{"formula": "SnH2Br2", "sg": "C2/c", "xc": "r2SCAN+D3(BJ)", "calculated smallest direct gap [eV]": 4.022}
{"formula": "Sr2SeI2", "sg": "R-3m", "case": "at the lattice parameters of Sr2TeI2", "xc": "rVV10", "calculated smallest direct gap [eV]": 2.856}